RbTlSe<sub>2</sub>O<sub>8</sub> (space group P321, no. 150)
functional: r²SCAN, static, by perturbation theory
maximum co-polarised NLO coefficient d in the static limit: 2.89 pm/V
static Kurtz–Perry effective NLO coefficient d<sub>KP</sub>: 2.00 pm/V

TaZrTe<sub>6</sub> (space group P2<sub>1</sub>/m, no. 11)
functional: r²SCAN+rVV10
magnetization M: 0.00 μB per atom